{"formula": "Hf3Zr2S6Te4", "sg": "P1", "case": "neutral Te-on-S antisite (site 6 of 6), 30-atom cell", "xc": "r2SCAN+D3(BJ)", "density of states within about 0.4 eV of the Fermi level [states/eV per atom]": 0.189}